First-principles data

## BaPtZn2Ge [I4mm]
BLYP results
formation energy: -0.61 eV/atom

## Ag2Mg2In2TeSe5 [P1]
PET-OMat-S (machine-learned potential) results
formation energy: -0.64 eV/atom

## Co3IrHf2 [R-3m, rhombohedral]
HSE06 results
remark: doubtful: the cells may be in different spin or electronic states, so their differences needn't come from the stated change
formation energy: -0.54 eV/atom

## double perovskite RuLa2LiO6
HSE06 results
remark: not the ground state
formation energy: -2.55 eV/atom